DFT results

Formula	System	Theory	Remark	Result
N on O's site in amorphous InGaZnO4 of low density (4.75 g/cm³)	at an O site originally bonded to Ga at 1.84 Å, Ga at 2.02 Å, In at 2.25 Å, Zn at 2.35 Å	DD-PBE0	a learned potential made the glass; not checked against measurements, and a related check on crystals missed; a single hole may be bound too weakly; one site in one model	effective correlation energy U -0.02 eV
oxygen vacancy near the a-Al2O3/a-InGaZn4O7 interface	site in the amorphous Al2O3 film, 0.1 Å off interface 1, bonds to 2 aluminum and 2 zinc	TASK	one site in one model; a nearby site is lower; a lower state of another sort isn't counted; not converged with the cell's size; a lower structure may be missing; the same calculation in HSE06 missed its lab check	U_eff (q = +1) -1.18 eV
C vacancy near the interface of SiO2 on 4H-SiC(11-20)	5.3 Å inside the 4H-SiC as measured from interface 2, site with 4 bonds to Si	TASK	one site in one model; the same calculation in HSE06 missed its lab check	U_eff (q = +1) 0.03 eV; U_eff (q = 0) 1.29 eV; U_eff (q = -1) -0.26 eV
N_O in amorphous In-Ga oxide (In:Ga = 1:1)	O site originally coordinated by Ga (1.83 Å) and two In (2.09 and 2.10 Å)	HISS	a learned potential made the glass; not checked against measurements, and a related check on crystals missed; a single hole may be bound too weakly; one site in one model; includes a lasting rearrangement of the glass	effective correlation energy U 2.13 eV
interstitial O in amorphous In2O3	at a site where it rests at charge 0 as a peroxide ion, with O bonded to In at 2.13 Å, In at 2.21 Å, and O bonded to In at 2.18 Å, In at 2.28 Å	DFT-r2SCAN	a learned potential made the glass; not checked against measurements, and a related check on crystals missed; a single hole may be bound too weakly; one site in one model	effective correlation energy U -0.51 eV
an interstitial O2 molecule in amorphous In-Ga-Zn oxide (In:Ga:Zn = 5:1:6)	at a site beside a void where it rests at charge 0 as a triplet O2 molecule, with O bonded to no metal, and O bonded to no metal	DFT-HSE06	a learned potential made the glass; not checked against measurements, and a related check on crystals missed; one site in one model	effective correlation energy U 0.97 eV
N_O in amorphous In-Ga-Zn-O (In:Ga:Zn = 2:3:1)	mean value over the sites	DFT-r2SCAN	a learned potential made the glass; not checked against measurements, and a related check on crystals missed; a single hole may be bound too weakly	effective correlation energy U -0.02 eV
interstitial H near the interface of Al2O3 on GaN(0001)	3.5 Å into the GaN from interface 2, the N face, (000-1), of GaN against Al2O3, bonded to 1 N at charge +1, bonded to 3 Ga at charge -1	DFT-HSE06	one site in one model; the H stays a proton, with its electrons on the stack's own atoms; its depth differs with its charge; this method missed its lab check	U_eff (q = 0) -2.34 eV
N_O in amorphous In-Ga-Zn-O (In:Ga:Zn = 1:1:4)	O site, originally CN = 3 with r(O–Zn) = 1.90, 1.91 Å and r(O–In) = 2.07 Å	DD-PBE0	a learned potential made the glass; not checked against measurements, and a related check on crystals missed; a single hole may be bound too weakly; one site in one model; may include the glass's own relaxation; includes a lasting rearrangement of the glass	effective correlation energy U 0.55 eV